First-principles data

Formula & Symmetry & Case & Theory & Remark & Result \\
\hline
Cs4AuCuAs2 & C2/m & neutral Cu-on-Au antisite, 32-atom cell, from the pure elements & DFT (r2SCAN) & - & E_form 0.8 eV \\
Ra2AsI & R-3m & neutral I interstitial, 28-atom cell, from the pure elements & hybrid DFT (HSE06) & - & E_form -0.3 eV \\
Ga3Rh2Ru(110) surface & #123 & 8.5 Å slab & DFT (PBEsol) & - & electronic density of states near the Fermi level (within about 0.2 eV) 0.599 states/eV per atom \\
SbSe8V4(001) surface & #216 & 15.3 Å slab & HISS & - & net spin moment 0.6 μB per atom \\
CsI6MnRb & #216 & - & hybrid DFT (HSE06) & - & highest spin moment of any atom 4.094 Bohr magnetons; mixing energy relative to Rb2MnI6 and Cs2MnI6 in the Fm-3m structure 0.809 meV atom⁻¹ \\
HfZrSn2S8 & I-4m2 & (100) surface, 8.3 Å film & hybrid DFT (HSE06) & - & avg. NN distance rNN 2.439 Å; geometric slab thickness excluding atomic radii 7.494 Å; minimum interatomic distance 2.375 Å \\
VWIr2 & P4/mmm & neutral Ir vacancy, 32-atom cell, from the pure elements & hybrid DFT (HSE06) & doubtful: it includes the strain energy of another functional's geometry & E_form 3.9 eV \\
Y2O2BrI & P4mm & Se substituting for Br, 1 in 4 & HSE06+D3(BJ) & doubtful: differences from other cells or methods may come from unequal k-meshes, smearings or other settings & highest spin moment of any atom 0.725 Bohr magnetons \\
Ca3PdCu & - & (010) film, about 8 Å thick (on the ordered crystal's own axes), with Ba for the outermost Ca & DFT (PBEsol) & - & avg. NN distance rNN 2.789 Å; distance between the outermost atomic planes 7.994 Å; distance from a substituent to the closest unsubstituted atom of the slab 3.019 Å \\
O8SiTiZr2 & #6 & - & SevenNet-0 (machine-learned potential) & - & formation energy -2.9 eV per atom \\
Ga2Ti2Y(100) surface & #139 & 4.0 Å slab & HISS & doubtful: it includes the strain energy of another functional's geometry & specific surface energy 1.6 J/m² \\
B2FeInO6 & #148 & - & PBEsol+SOC & not the ground state & highest spin moment of any atom 4.045 Bohr magnetons; largest orbital moment magnitude on any atom 0.019 Bohr magnetons \\